otherwise H-covered Si(001)-2×1, reaction SnH4(g) → SnH3* + H* (dissociative adsorption) at neighbouring atoms of two dimers in one row (bare Si and bare Si), 2.36 nm² cell by HSE06-D3(BJ)//r²SCAN+rVV10 (remark: not checked against measurements) -> binding energy before reaction (negative if bound) -0.62 eV, reaction energy relative to the separated reactants -2.95 eV
low-quartz SiO2 (0001) surface capped with F at 9.7 atoms per nm², etch step (*O)2SiF2 + CF4(g) → (*O)SiF3 + *OCF3 (CF4 breaking the Si-O back bond), 1.44 nm² surface cell by HSE06-D3(BJ)//r²SCAN+rVV10 with a ωB97M-V cluster correction (remark: not checked against measurements) -> binding energy of the reactant to the surface (negative if bound) -0.14 eV, reaction energy from separated reactants to product 1.64 eV